{"compound": "InO(OH)", "space_group": "Pmn21", "method": "optB86b-vdW", "magnetic moment [μB/atom]": 0.00}
{"compound": "LiI·H2O", "space_group": "Pmm2", "method": "vdW-DF3-opt2", "magnetic moment [μB/atom]": 0.00}
{"compound": "NaInS2", "space_group": "I-42d, #122", "method": "r2SCAN meta-GGA", "magnetic moment [μB/atom]": 0.00}
{"compound": "ZrBeSi", "space_group": "P-6m2, #187", "method": "r2SCAN meta-GGA", "magnetic moment [μB/atom]": 0.00}
{"compound": "SrCaP", "space_group": "R3m", "method": "DFT (PBEsol)", "magnetic moment [μB/atom]": 0.00}
{"compound": "Pb2(BO3)I", "space_group": "P321, #150", "method": "r2SCAN+rVV10", "magnetic moment [μB/atom]": 0.00}
{"compound": "Li3CuO2", "space_group": "R-3m", "method": "r2SCAN meta-GGA", "magnetic moment [μB/atom]": 0.00}
{"compound": "Rh2ZnGe", "space_group": "Fm-3m, #225", "method": "r2SCAN meta-GGA", "magnetic moment [μB/atom]": 0.00}